LiBO2 (I-42d)
functional: r²SCAN, for one domain at 0 K
abs(d33): 0.0 pC/N

rock-salt lithium fluoride
functional: r²SCAN+rVV10
theoretical direct band gap: 10.38 eV
measured: band gap 14.2 eV (bulk)

protactinium silicide PaSi3 (Pm-3m), compare: mixture
functional: RPBE
GGA-RPBE atomic volume: 17.63 Å^3/atom
ΔEf (RPBE): -0.403 eV per atom

lithium strontium nickel nitride LiSrNi2N2 (Amm2)
functional: r²SCAN+rVV10, from the Fermi surface
average plasma frequency: 5.05 eV

LuNiAs (P-62m)
functional: DFT (r2SCAN)
enthalpy of formation: -0.99 eV per atom

lutetium titanium niobium oxide LuTiNbO6 (Cm)
functional: hybrid DFT (HSE06)
remark: without LO-TO splitting
maximum zone-center phonon frequency (no LO-TO splitting): 838 cm-1

Hg2Ge2O5 (C2)
functional: hybrid DFT (HSE06)
remark: without LO-TO splitting
maximum zone-center phonon frequency (no LO-TO splitting): 919 cm-1

bismuth magnesium gallium telluride BiMg2GaTe2 (P63/mmc)
functional: rev-vdW-DF2
enthalpy of formation: -0.37 eV per atom

CaMoB4 (P6/mmm)
functional: DFT (r2SCAN)
lowest principal value of ρe-ph at 300 K from the r2SCAN functional: 11.07 uOhm cm
ratio of the largest to the smallest principal resistivity calculated with r2SCAN: 4.02
phonon-limited electrical resistivity at 77 K from the Ziman formula: 1.05 uOhm cm
r2SCAN phonon-limited TCR at 300 K: 0.496 % per K
r2SCAN Drude scattering time τ at 300 K: 15.5 fs
intraband plasma energy at the r2SCAN level: 4.63 eV

thallium tellurite (Tl2TeO3) (P3)
functional: DFT (r2SCAN)
theoretical band-gap energy: 2.26 eV

tantalum molybdenum sulfide Ta2MoS6 (P3m1)
functional: rev-vdW-DF2
crystallographic density Dx: 6.39 g/cm^3
formation energy with respect to competing phases: 34 meV atom⁻¹
DOS at EF: 0.32 per eV per atom

yttrium mercury chloride Y4HgCl12 (C2/m)
functional: r²SCAN+rVV10
enthalpy of formation: -2.49 eV per atom